Simulation summary

r²SCAN gives Ba<sub>2</sub>OsC<sub>2</sub> in Immm an E<sub>form</sub> of 0.17 eV/atom.
r²SCAN gives LaFe<sub>4</sub>Si<sub>2</sub> in R-3m an E<sub>form</sub> of -0.33 eV/atom.
r²SCAN predicts that Ag<sub>2</sub>PdAl in P2<sub>1</sub> has an E<sub>form</sub> of -0.44 eV/atom.
r²SCAN gives Al<sub>2</sub>N in Pmn2<sub>1</sub> an E<sub>form</sub> of -1.04 eV/atom.
r²SCAN gives Fe<sub>2</sub>BP in P2<sub>1</sub> an E<sub>form</sub> of -0.04 eV/atom.
r²SCAN+rVV10 gives ScVMoO<sub>7</sub> in P-1 an E<sub>form</sub> of -2.70 eV/atom.
r²SCAN predicts that Zr<sub>2</sub>TiN<sub>4</sub> in Pnma has an E<sub>form</sub> of -1.65 eV/atom.
HSE gives NiAs-type vanadium monotelluride an E<sub>form</sub> of -1.04 eV/atom.
r²SCAN gives Fe<sub>2</sub>Al<sub>9</sub> in P2<sub>1</sub>/c an E<sub>form</sub> of -0.14 eV/atom.
r²SCAN+rVV10 predicts that CaLa2IrO6 in P21/m has an E<sub>form</sub> of -2.81 eV/atom.
r²SCAN+U gives Mn(BF4)2 in Pnma an E<sub>form</sub> of -3.07 eV/atom.
r²SCAN gives Ga5RuO4 in P-1 an E<sub>form</sub> of -1.42 eV/atom.